Simulation summary

MgZnBr$_{4}$ (Cmcm) / r2SCAN / shear modulus: 14 GPa / Young's modulus: 35 GPa
Ge$_{9}$O$_{3}$N$_{10}$ (P6$_{3}$/m) / r2SCAN / energy of formation: -0.47 eV per atom